Computed values

| formula | symmetry | method | abs(CQ) for Ge [MHz] | Ge NQR frequency ν_NQR (highest line) [MHz] |
|---|---|---|---|---|
| pyrochlore Lu2Ge2O7 | Fd-3m | r²SCAN | 8.97 | 1.50 |